DFT results

When the (10-10) surface of Y2Pd6Sb3 in P-62m (13.1 Å film) is calculated with r²SCAN (remark: doubtful: the cells may differ in a second way, such as a distortion that only some of them made, so their differences needn't come from the stated change), the surface energy γ is 0.83 J/m².
We ran HSE12s on Hf5ZrCo2 intermetallic in Cm and found that its theoretical bandgap is 0.00 eV.
We ran HSE on a slab cut parallel to the (100) plane of BeCN2 (ca. 9 Å thick, in the ordered crystal's own setting, outermost C sites occupied by Ge) and found that its theoretical direct band gap is 1.842 eV.
When a neutral aluminum monovacancy (next to 4 Sb) in GaAlAsSb in P-4m2 (32-atom simulation cell, with respect to the elemental phases) is calculated with BEEF-vdW (remark: doubtful: it includes the strain energy of another functional's geometry), the formation enthalpy is 1.57 eV.
When a copper atom occupying a calcium lattice site in pyrochlore Ca2Nb2O7 (substitution level 1/8) is calculated with r²SCAN, the net spin magnetisation per cell is 1 μB and the maximum local spin moment is 0.658 μB.
We ran HSE on a slab cut parallel to the (111) plane of Pt (slab thickness of about 9 Å) and found that its N(E) within ~0.2 eV of EF is 1.198 states/eV per atom.
When a free-standing 2D crystal of zirconium niobium telluride ZrNbTe4 in C2/m (1-layer-thick film) is calculated with rev-vdW-DF2, the theoretical bandgap is 0.00 eV.
We ran LMBJ on Mg2SiO4 in Cmc2_1 and found that its theoretical maximum bandgap in the neighbourhood of the Fermi energy is 7.036 eV and its theoretical energy of the lowest unoccupied state relative to the highest occupied state is 7.036 eV. Experiment gives Mg2SiO4 (forsterite, Pnma) a band gap of 8.4 eV (single crystal).
We ran PET-OMAD-S (machine-learned potential) on the (110) surface of MgPtAgGa in F-43m (11.1 Å film) and found that its surface energy γ is 0.89 J/m².
We ran r²SCAN on a sodium atom occupying a strontium lattice site (site 3 of 3) in SrSiO3 in P-1 (substitution level 1/6) and found that its cell length a is 6.942 Å, its lattice parameter b is 6.929 Å, its c-axis length is 9.831 Å, its average of the 6 shortest interatomic distances from the doping site is 2.570 Å and its volume change per atom is -0.233 %.
We ran r²SCAN on a lithium atom occupying a copper lattice site in Ni2CuZn5 intermetallic in I4/mmm (substitution level 1/4) and found that its N(E) within ~0.4 eV of EF is 0.377 states/eV per atom.
We ran GGA-PBEsol on a neutral gallium monovacancy (site 2 of 4) in indium gallium aluminum antimonide InGa4AlSb6 in Pm (24-atom simulation cell, with respect to the elemental phases) (remark: doubtful) and found that its formation enthalpy is 1.97 eV.